Simulation summary

ωB97X-D3(BJ) run on gaseous BEtCl2⁻, doublet, anion of: dichloro(ethyl)borane (remark: the ion is at best metastable) finished: zero-point energy = 1.926 eV
HSE06 run on Ga dangling bond (backed by three N) with added F near the interface of SiO2 on the polar faces of GaN, 0.7 Å inside GaN from interface 1, SiO2/GaN on the (0001) Ga face (remark: one site in one model; the site was built around H, so may be tight; a lower structure may be missing; not checked against measurements) finished: binding energy of F relative to a free F atom (positive if bound), charge state 0 before and after binding = 5.21 eV, energy gain upon attaching an isolated fluorine atom with the electron chemical potential at the VBM of GaN = 2.20 eV, F removal energy referenced to the free atom at EF = (Ec + Ev)/2 of GaN (positive if bound) = 3.81 eV, BE w.r.t. free F atom (positive = bound, EF at GaN CB edge) = 5.21 eV